First-principles data

| Crystal | Symmetry | Method | Result |
|---|---|---|---|
| Sr6N3HI2 | P-3m1 | r2SCAN+rVV10 | Bader volume averaged over Sr sites 19.7 Å3; Bader volume averaged over N sites 23.1 Å3; Bader volume averaged over H sites 17.4 Å3; Bader volume averaged over I sites 42.5 Å3 |
| Y4IrAg3 | P4/mmm | r2SCAN | Bader volume averaged over Y sites 16.2 Å3; Bader volume averaged over Ir sites 29.5 Å3; Bader volume averaged over Ag sites 29.3 Å3 |
| monoclinic C$_{10}$H$_{15}$N$_3$O$_5$ | P2$_1$, monoclinic | r2SCAN+rVV10 | Bader volume averaged over C sites 7.0 Å3; Bader volume averaged over H sites 4.9 Å3; Bader volume averaged over O sites 15.6 Å3; Bader volume averaged over N sites 14.4 Å3 |
| tetragonal Mn$_3$Pd$_{12}$Zn intermetallic | P4/mmm, tetragonal | r2SCAN | Bader volume averaged over Mn sites 10.8 Å3; Bader volume averaged over Pd sites 16.0 Å3; Bader volume averaged over Zn sites 11.2 Å3 |
| monoclinic manganese niobium oxide Mn$_4$Nb$_2$O$_9$ | Cc, monoclinic | r2SCAN+U | Bader volume averaged over Mn sites 10.1 Å3; Bader volume averaged over Nb sites 9.2 Å3; Bader volume averaged over O sites 12.9 Å3 |
| monoclinic Rb$_2$SiTe$_2$Se | C2/m, monoclinic | r2SCAN+rVV10 | Bader volume averaged over Rb sites 30.6 Å3; Bader volume averaged over Si sites 13.2 Å3; Bader volume averaged over Te sites 55.9 Å3; Bader volume averaged over Se sites 41.1 Å3 |
| Tl2UPuS4 | P2/m | r2SCAN+rVV10 | Bader volume averaged over Tl sites 30.3 Å3; Bader volume averaged over U sites 20.9 Å3; Bader volume averaged over Pu sites 20.8 Å3; Bader volume averaged over S sites 28.3 Å3 |
| InSn3Bi | Pnma | r2SCAN+rVV10 | Bader volume averaged over In sites 26.8 Å3; Bader volume averaged over Sn sites 28.0 Å3; Bader volume averaged over Bi sites 33.2 Å3 |
| CoIr6B3 | P21/m | r2SCAN | Bader volume averaged over Co sites 10.7 Å3; Bader volume averaged over Ir sites 15.4 Å3; Bader volume averaged over B sites 5.8 Å3 |
| orthorhombic gadolinium iridium germanide GdIrGe$_2$ | Immm, orthorhombic | r2SCAN | Bader volume averaged over Gd sites 17.2 Å3; Bader volume averaged over Ir sites 22.7 Å3; Bader volume averaged over Ge sites 18.4 Å3 |
| rhombohedral Li$_2$TlAsBr$_6$ | R$\bar{3}$, rhombohedral | r2SCAN+rVV10 | Bader volume averaged over Li sites 3.8 Å3; Bader volume averaged over Tl sites 33.6 Å3; Bader volume averaged over As sites 15.7 Å3; Bader volume averaged over Br sites 36.8 Å3 |
| BaMnUO6 | P312 | r2SCAN+U | Bader volume averaged over Ba sites 26.1 Å3; Bader volume averaged over Mn sites 6.8 Å3; Bader volume averaged over U sites 14.7 Å3; Bader volume averaged over O sites 15.7 Å3 |
| monoclinic rubidium potassium sodium fluoride Rb$_2$K$_3$NaF$_6$ | C2/m, monoclinic | r2SCAN | Bader volume averaged over Rb sites 24.9 Å3; Bader volume averaged over K sites 19.6 Å3; Bader volume averaged over Na sites 9.4 Å3; Bader volume averaged over F sites 18.2 Å3 |
| monoclinic Pt$_2$AlSn intermetallic | P2$_1$/m, monoclinic | r2SCAN | Bader volume averaged over Pt sites 24.0 Å3; Bader volume averaged over Al sites 5.9 Å3; Bader volume averaged over Sn sites 18.2 Å3 |
| orthorhombic rubidium neptunium chloride RbNp$_2$Cl$_{11}$ | Ibam, orthorhombic | r2SCAN+U | Bader volume averaged over Rb sites 30.6 Å3; Bader volume averaged over Np sites 17.2 Å3; Bader volume averaged over Cl sites 33.7 Å3 |
| C12H12CdCl2N2 | C2/c | r2SCAN+rVV10 | Bader volume averaged over N sites 13.9 Å3; Bader volume averaged over H sites 6.6 Å3; Bader volume averaged over Cd sites 16.0 Å3; Bader volume averaged over C sites 9.7 Å3; Bader volume averaged over Cl sites 32.8 Å3 |
| monoclinic C$_4$H$_6$O$_3$ | P2$_1$/c, monoclinic | r2SCAN+rVV10 | Bader volume averaged over C sites 6.6 Å3; Bader volume averaged over H sites 5.7 Å3; Bader volume averaged over O sites 14.4 Å3 |
| monoclinic Cu$_3$Ag$_3$Zn$_2$ intermetallic | Pm, monoclinic | r2SCAN | Bader volume averaged over Cu sites 12.9 Å3; Bader volume averaged over Ag sites 16.6 Å3; Bader volume averaged over Zn sites 12.6 Å3 |
| Ti5AuAl2 | I4/mmm | r2SCAN | Bader volume averaged over Ti sites 13.1 Å3; Bader volume averaged over Au sites 27.6 Å3; Bader volume averaged over Al sites 19.7 Å3 |
| tetragonal LiThAsO | P4/nmm, tetragonal | r2SCAN | Bader volume averaged over Li sites 3.5 Å3; Bader volume averaged over Th sites 19.6 Å3; Bader volume averaged over As sites 35.6 Å3; Bader volume averaged over O sites 11.9 Å3 |
| tetragonal lithium platinum silicide Li$_5$Pt$_2$Si | P$\bar{4}$m2, tetragonal | r2SCAN | Bader volume averaged over Li sites 3.4 Å3; Bader volume averaged over Pt sites 37.1 Å3; Bader volume averaged over Si sites 15.4 Å3 |
| Heusler Ni$_2$MnGe | - | r2SCAN | Bader volume averaged over Ni sites 11.8 Å3; Bader volume averaged over Mn sites 10.2 Å3; Bader volume averaged over Ge sites 14.1 Å3 |
| orthorhombic cobalt nickel boride CoNiB | Fmmm, orthorhombic | r2SCAN | Bader volume averaged over Co sites 9.4 Å3; Bader volume averaged over Ni sites 9.5 Å3; Bader volume averaged over B sites 6.9 Å3 |
| monoclinic Ba$_2$BiSbO$_6$ | - | r2SCAN | Bader volume averaged over Ba sites 23.3 Å3; Bader volume averaged over Bi sites 16.3 Å3; Bader volume averaged over Sb sites 9.0 Å3; Bader volume averaged over O sites 14.2 Å3 |